First-principles data

optB88-vdW gives ScAlTe3 in Imm2 (1 + 1 superlattice) a theoretical electronic band gap of 1.40 eV.
HSE06 hybrid DFT predicts that Ba2 Br1 C1 I1 N1 P1 in Pm, #6 (superlattice period 2 + 2) has a theoretical electronic band gap of 3.67 eV.